Calculated properties

[r²SCAN] HfTiAuIn in P4mm: ε2^inter(3 eV) = 11, ε2^inter(5 eV) = 11
[r²SCAN] monoclinic YHf₂Zr₃N₆ in #12: ε2^inter(3 eV) = 1.2, ε2^inter(5 eV) = 3.9
[r²SCAN] hexagonal ScZr₁₁ in #191: ε2^inter(3 eV) = 16, ε2^inter(5 eV) = 8.7
[r²SCAN+rVV10] rhombohedral Rb₈PaO₆ in #148: ε2^inter(3 eV) = 0.38, ε2^inter(5 eV) = 2.0
[r²SCAN] VNi2Pt in I4/mmm: ε2^inter(0.5 eV) = 61, ε2^inter(0.75 eV) = 50, ε2^inter(1 eV) = 49, ε2^inter(1.25 eV) = 45, ε2^inter(1.5 eV) = 49, ε2^inter(2 eV) = 47
[r²SCAN] monoclinic Y₃Rh₄In₇ in #12: ε2^inter(0.5 eV) = 83, ε2^inter(0.75 eV) = 54, ε2^inter(1 eV) = 39, ε2^inter(1.25 eV) = 37, ε2^inter(1.5 eV) = 24, ε2^inter(2 eV) = 19
[r²SCAN+rVV10] orthorhombic BaSbAs in #38: ε2^inter(0.5 eV) = 38, ε2^inter(0.75 eV) = 40, ε2^inter(1 eV) = 19, ε2^inter(1.25 eV) = 17, ε2^inter(1.5 eV) = 21, ε2^inter(2 eV) = 9.5
[r²SCAN] tetragonal Zr₃FeRh₂ in #123: ε2^inter(0.5 eV) = 58, ε2^inter(0.75 eV) = 43, ε2^inter(1 eV) = 30, ε2^inter(1.25 eV) = 25, ε2^inter(1.5 eV) = 21, ε2^inter(2 eV) = 17